First-principles data

At the HSE06 level, Lu$_{5}$ScTaO$_{12}$ [#1] (remark: doubtful: the cells may differ in a second way, such as a distortion that only some of them made, so their differences needn't come from the stated change) shows a Sc$_{6}$TaO$_{12}$–Lu$_{6}$TaO$_{12}$ mixing energy (R-3 endmembers as reference) of 1.971 meV/atom.